| Crystal | Case | Method | Remark | Result |
|---|---|---|---|---|
| short-circuited metal/ferroelectric/metal stack of wurtzite Al<sub>0.67</sub>Sc<sub>0.33</sub>N (0001) on Pt(111), topped by W(110) | 8 cation planes thick, ordered alloy with zigzag chains of the rarer cation, fcc Pt and bcc W strained to fit the film, abrupt single-domain model, polarized away from the top interface, planes counted from the interface that the polarization points away from | r2SCAN+rVV10 | not checked against measurements; an electrode reconstructed | layer-projected DOS at the Fermi energy, cation layer 1 0.048 per eV per cation; layer-projected DOS at the Fermi energy, cation layer 2 0.0041 per eV per cation; layer-projected DOS at the Fermi energy, cation layer 3 0.00052 per eV per cation; layer-projected DOS at the Fermi energy, cation layer 4 7.2e-05 per eV per cation; layer-projected DOS at the Fermi energy, cation layer 5 0.00025 per eV per cation; layer-projected DOS at the Fermi energy, cation layer 6 0.00051 per eV per cation |
| ferroelectric Pca2_1 HfO<sub>2</sub>(111) film sandwiched between Ru(0001) electrodes under short-circuit conditions | 8 cation planes thick, hcp Ru strained to fit the film, abrupt single-domain model, polarization counted from cubic fluorite, planes counted from the interface that the polarization points away from | r2SCAN+rVV10 | not checked against measurements | layer-projected DOS at the Fermi energy, cation layer 1 0.11 per eV per cation; layer-projected DOS at the Fermi energy, cation layer 2 0.0054 per eV per cation; layer-projected DOS at the Fermi energy, cation layer 3 0.00026 per eV per cation; layer-projected DOS at the Fermi energy, cation layer 4 1.9e-05 per eV per cation; layer-projected DOS at the Fermi energy, cation layer 5 1.5e-05 per eV per cation; layer-projected DOS at the Fermi energy, cation layer 6 0.00030 per eV per cation |
| a shorted capacitor of polar (Pca21) Hf0.5Zr0.5O2 (001) between Ni(111) electrodes | 8 cation planes thick, ordered alloy, fcc Ni strained to fit the film, abrupt single-domain model, polarization counted from cubic fluorite, planes counted from the interface that the polarization points away from | r2SCAN+rVV10 | not checked against measurements | layer-projected DOS at the Fermi energy, cation layer 1 0.039 per eV per cation; layer-projected DOS at the Fermi energy, cation layer 2 0.0020 per eV per cation; layer-projected DOS at the Fermi energy, cation layer 3 0.00013 per eV per cation; layer-projected DOS at the Fermi energy, cation layer 4 1.2e-05 per eV per cation; layer-projected DOS at the Fermi energy, cation layer 5 2.8e-05 per eV per cation; layer-projected DOS at the Fermi energy, cation layer 6 0.00033 per eV per cation |
| short-circuit capacitor model of (001) HfO<sub>2</sub> in the monoclinic P21/c structure, contacted on both sides by RuO<sub>2</sub>(100) with O termination | 8 cation planes thick, clamped to the polar phase's lattice, twofold axis a along the polar phase's long axis, rutile RuO2 strained to fit the film, single domain, planes counted from an interface, mean of both sides | r2SCAN+rVV10 | not checked against measurements; an electrode reconstructed; an interface reacted | layer-projected DOS at the Fermi energy, cation layer 1 0.042 per eV per cation; layer-projected DOS at the Fermi energy, cation layer 2 0.0020 per eV per cation; layer-projected DOS at the Fermi energy, cation layer 3 0.00019 per eV per cation; layer-projected DOS at the Fermi energy, cation layer 4 1.5e-05 per eV per cation |
| w-Al<sub>0.67</sub>Sc<sub>0.33</sub>N(0001) capacitor (W(110) electrodes, shorted, V = 0) | 8 cation planes thick, ordered alloy with zigzag chains of the rarer cation, bcc W strained to fit the film, abrupt single-domain model, with 2/3 N added for each outermost cation at its top interface, polarized toward the top interface, planes counted from the interface that the polarization points away from | r2SCAN+rVV10 | not checked against measurements | layer-projected DOS at the Fermi energy, cation layer 1 0.049 per eV per cation; layer-projected DOS at the Fermi energy, cation layer 2 0.0045 per eV per cation; layer-projected DOS at the Fermi energy, cation layer 3 0.00057 per eV per cation; layer-projected DOS at the Fermi energy, cation layer 4 7.4e-05 per eV per cation; layer-projected DOS at the Fermi energy, cation layer 5 7.1e-05 per eV per cation; layer-projected DOS at the Fermi energy, cation layer 6 0.00035 per eV per cation |
| short-circuited IrAl(110)/HfO<sub>2</sub>(001)/IrAl(110) capacitor with a ferroelectric Pca2_1 film | 8 cation planes thick, CsCl-type IrAl strained to fit the film, abrupt single-domain model, polarization counted from cubic fluorite, polarized from bottom to top, with one O moved from the film's outermost layer into the electrode at the top interface, one per 79 Å², neutral cell, planes counted from the interface that the polarization points away from | r2SCAN+rVV10 | not checked against measurements | layer-projected DOS at the Fermi energy, cation layer 1 0.058 per eV per cation; layer-projected DOS at the Fermi energy, cation layer 2 0.0023 per eV per cation; layer-projected DOS at the Fermi energy, cation layer 3 0.00019 per eV per cation; layer-projected DOS at the Fermi energy, cation layer 4 1e-05 per eV per cation; layer-projected DOS at the Fermi energy, cation layer 5 2.5e-05 per eV per cation; layer-projected DOS at the Fermi energy, cation layer 6 0.00030 per eV per cation |
| orthorhombic (Pca2_1) Hf<sub>0.5</sub>Zr<sub>0.5</sub>O<sub>2</sub>(001) ferroelectric capacitor with O-terminated IrO<sub>2</sub>(100) electrodes at zero bias | 8 cation planes thick, ordered alloy, rutile IrO2 strained to fit the film, abrupt single-domain model, polarization counted from cubic fluorite, with 1 O removed for each outermost cation at its top interface, polarized away from the top interface, planes counted from the interface that the polarization points away from | r2SCAN+rVV10 | not checked against measurements; an electrode reconstructed | layer-projected DOS at the Fermi energy, cation layer 1 0.073 per eV per cation; layer-projected DOS at the Fermi energy, cation layer 2 0.0043 per eV per cation; layer-projected DOS at the Fermi energy, cation layer 3 0.00030 per eV per cation; layer-projected DOS at the Fermi energy, cation layer 4 2.1e-05 per eV per cation; layer-projected DOS at the Fermi energy, cation layer 5 1.4e-05 per eV per cation; layer-projected DOS at the Fermi energy, cation layer 6 0.00016 per eV per cation |
| short-circuited IrAl(110)/Hf<sub>0.5</sub>Zr<sub>0.5</sub>O<sub>2</sub>(001)/IrAl(110) capacitor with a ferroelectric Pca2_1 film | 8 cation planes thick, ordered alloy, CsCl-type IrAl strained to fit the film, abrupt single-domain model, polarization counted from cubic fluorite, polarized from bottom to top, with one O moved from the film's outermost layer into the electrode at the top interface, one per 79 Å², neutral cell, planes counted from the interface that the polarization points away from | r2SCAN+rVV10 | not checked against measurements; an electrode reconstructed; the defect may be spread over several sites | layer-projected DOS at the Fermi energy, cation layer 1 0.067 per eV per cation; layer-projected DOS at the Fermi energy, cation layer 2 0.0024 per eV per cation; layer-projected DOS at the Fermi energy, cation layer 3 0.00018 per eV per cation; layer-projected DOS at the Fermi energy, cation layer 4 1.2e-05 per eV per cation; layer-projected DOS at the Fermi energy, cation layer 5 3.3e-05 per eV per cation; layer-projected DOS at the Fermi energy, cation layer 6 0.00041 per eV per cation |
| w-Al<sub>0.67</sub>Sc<sub>0.33</sub>N(0001) capacitor (Mo(110) electrodes, shorted, V = 0) | 8 cation planes thick, ordered alloy with zigzag chains of the rarer cation, bcc Mo strained to fit the film, abrupt single-domain model, with Hf in place of all the outermost cations at its top interface, polarized toward the top interface, planes counted from the interface that the polarization points away from | r2SCAN+rVV10 | not checked against measurements | layer-projected DOS at the Fermi energy, cation layer 1 0.041 per eV per cation; layer-projected DOS at the Fermi energy, cation layer 2 0.0049 per eV per cation; layer-projected DOS at the Fermi energy, cation layer 3 0.00063 per eV per cation; layer-projected DOS at the Fermi energy, cation layer 4 0.00011 per eV per cation; layer-projected DOS at the Fermi energy, cation layer 5 0.00020 per eV per cation; layer-projected DOS at the Fermi energy, cation layer 6 0.0014 per eV per cation |
| a shorted capacitor of polar (Pca21) ZrO2 (001) between Mo(110) electrodes | 8 cation planes thick, bcc Mo strained to fit the film, abrupt single-domain model, polarization counted from cubic fluorite, with 1/2 H added for each outermost cation at its top interface, polarized toward the top interface, planes counted from the interface that the polarization points away from | r2SCAN+rVV10 | not checked against measurements | layer-projected DOS at the Fermi energy, cation layer 1 0.091 per eV per cation; layer-projected DOS at the Fermi energy, cation layer 2 0.0057 per eV per cation; layer-projected DOS at the Fermi energy, cation layer 3 0.00030 per eV per cation; layer-projected DOS at the Fermi energy, cation layer 4 2.8e-05 per eV per cation; layer-projected DOS at the Fermi energy, cation layer 5 6e-05 per eV per cation; layer-projected DOS at the Fermi energy, cation layer 6 0.00072 per eV per cation |
| ferroelectric Pca2_1 Hf<sub>0.5</sub>Zr<sub>0.5</sub>O<sub>2</sub>(001) film sandwiched between W(110) electrodes under short-circuit conditions | 8 cation planes thick, ordered alloy, bcc W strained to fit the film, single domain, polarization counted from cubic fluorite, with Ge in place of all the outermost cations at its top interface, polarized away from the top interface, planes counted from the interface that the polarization points away from | r2SCAN+rVV10 | not checked against measurements; an interface reacted | layer-projected DOS at the Fermi energy, cation layer 1 0.053 per eV per cation; layer-projected DOS at the Fermi energy, cation layer 2 0.0040 per eV per cation; layer-projected DOS at the Fermi energy, cation layer 3 0.00053 per eV per cation; layer-projected DOS at the Fermi energy, cation layer 4 3.6e-05 per eV per cation; layer-projected DOS at the Fermi energy, cation layer 5 5e-05 per eV per cation; layer-projected DOS at the Fermi energy, cation layer 6 0.00062 per eV per cation |
| a shorted capacitor of polar (Pca21) HfO2 (001) between Mo(110) electrodes | 8 cation planes thick, bcc Mo strained to fit the film, abrupt single-domain model, polarization counted from cubic fluorite, with 1 O removed for each outermost cation at its top interface, polarized toward the top interface, planes counted from the interface that the polarization points away from | r2SCAN+rVV10 | not checked against measurements | layer-projected DOS at the Fermi energy, cation layer 1 0.10 per eV per cation; layer-projected DOS at the Fermi energy, cation layer 2 0.0074 per eV per cation; layer-projected DOS at the Fermi energy, cation layer 3 0.00042 per eV per cation; layer-projected DOS at the Fermi energy, cation layer 4 5.7e-05 per eV per cation; layer-projected DOS at the Fermi energy, cation layer 5 0.00037 per eV per cation; layer-projected DOS at the Fermi energy, cation layer 6 0.0056 per eV per cation |